First-principles data

According to PET-OMat-S (machine-learned potential), substitutional Ta on the Nb site (Ta(Nb)) in niobium molybdenum sulfide NbMoS₄ (P6̄m2, hexagonal) (under +3% of biaxial strain in the (0001) plane, 1 in 4) (remark: doubtful: it includes the strain energy of another functional's geometry) has a substitution energy E_sub of -0.12 eV. At the DFT (r2SCAN) level, Pt₂GeSi (Pmn2₁, orthorhombic) shows a lattice parameter a of 3.634 Å, a unit-cell parameter b of 5.741 Å, a unit-cell parameter c of 6.040 Å, a D_calc of 12.94 g cm⁻³, a mean nearest-neighbor separation of 2.456 Å and a min. internuclear distance of 2.418 Å.